- Hf2VS4Te2, N-on-S substitution (next to 1 Hf and 2 V) in a sheet, 1 of 12 replaced: GGA-PBEsol D(E) averaged from about 0.4 eV below to about 0.4 eV above EF 0.394 states/eV per atom, spin polarization near the Fermi level 52.63 %, total magnetization of the cell 3.452 μ_B, maximum atom-resolved spin moment 1.272 μ_B
- Ba3Sr3AgZn2 (space group P31m), In substituting for Zn, 1 in 6: r²SCAN D(E) averaged from about 0.4 eV below to about 0.4 eV above EF 1.146 states/eV per atom
- RhCo6Pt (space group P4/mmm): GGA-PBEsol D(E) averaged from about 0.4 eV below to about 0.4 eV above EF 1.271 states/eV per atom, spin polarization near the Fermi level -42.89 %, maximum atom-resolved spin moment 1.752 μ_B
- YAuSi (space group P31m), Ag-on-Au substitution, 1 of 9 replaced: GGA-PBEsol D(E) averaged from about 0.4 eV below to about 0.4 eV above EF 0.232 states/eV per atom